Q: What does ωB97M-V/C-PCM//B3LYP-D4 give for the breaking of the Cd-S bond in a cluster model of CdS, Cd(OH)(H2O)2-SH, on reaction with HF in the aqueous phase (3 further explicit waters, etchant at 1 mol/L, an alternative to the lowest path found, direct path with no adduct) (remark: this method missed its lab check; the metal has fewer neighbors than in many solids, so may react far more easily than its film; the metal may hold too few waters; ωB97M-V's barriers on metals are below measured ones)?
A: The activation free energy at 25 °C (largest rise from the reactants or any earlier minimum) is 69.9 kJ mol⁻¹.